| Formula | System | Method | Remark | Result |
|---|---|---|---|---|
| isolated CO2 molecule on an unsupported h-BN monolayer containing a 13-atom pore (three rings around one B) with one H on each of the 9 rim atoms | - | HSE06-D3(BJ) on r²SCAN+rVV10 geometries | r2SCAN+rVV10 missed its lab check on the few such cases measured | physisorption energy (negative if bound) -0.213 eV |
| one He atom on free-standing monolayer 1H-WS2 with a vacancy of one W and three of its S neighbours (cut from the upper face) | - | HSE06-D3(BJ) on r²SCAN+rVV10 geometries | r2SCAN+rVV10 missed its lab check on the few such cases measured; the defect has reconstructed, with an atom moved to another site | E_ads in the upper-side physisorption well (negative = bound) -0.024 eV; adsorption energy (in its physisorption well on the way out below, negative if bound) -0.030 eV |
| one H2 molecule on defect-free suspended single-layer 1H-MoTe2 | - | rev-vdW-DF2 on r²SCAN+rVV10 geometries | r2SCAN+rVV10 missed its lab check on the few such cases measured | physisorption energy (negative if bound) -0.046 eV |
| atomic S adsorbed on stepped Ir(211) | 1.4 S atoms per nm², energetically preferred site | r²SCAN+rVV10 on rescaled rev-vdW-DF2 geometries | the same calculation in rev-vdW-DF2 missed its lab check on pure metals | binding energy of S on the surface with respect to gaseous H2S − H2 (negative when exothermic) -2.63 eV |